GGA-PBEsol run on MgV2O6 (C2/m), (010) surface, 6.9 Å film (remark: doubtful: it includes the strain energy of another functional's geometry) finished: surface energy = 0.48 J/m²
r2SCAN meta-GGA run on NbCo2Al (P4/mmm), (110) surface, 3.9 Å film finished: surface energy = 2.32 J/m²